First-principles data

Compound; Symmetry; Theory; Absorption of a small sphere in water (400 to 700 nm) [μm²/μm³]; Absorption of a small sphere in water (700 to 1350 nm) [μm²/μm³]
Y2Co3Ga; P63/mmc; DFT (r2SCAN); 15; 4.3